| formula | case | functional | remark | segregation energy from an interstitial site in bulk Ru (negative if bound) (most stable site) [eV] |
|---|---|---|---|---|
| O at the Σ7 (0001) twist GB in hcp Ru | one impurity atom per 1.33 nm² | r2SCAN meta-GGA | this method missed its lab check | -1.23 |